Calculated properties

AgSb$_3$S$_6$ (C2/m)
functional: DFT (PBEsol)
bulk modulus B$_0$: 45 GPa

Ti$_2$HgCl$_4$ (C2/m), 2 GPa
functional: HSE06+D3(BJ)
calculated lowest direct bandgap: 0.879 eV

Pb$_2$SSe (R$\bar{3}$m)
functional: DFT (PBEsol)
average volume per atom: 27.0 Å³ per atom

Rh$_3$CuGa$_2$ (P$\bar{3}$m1)
functional: PET-OMat-S (machine-learned potential)
remark: without LO-TO splitting
ω$_{max}$(Γ): 228 cm-1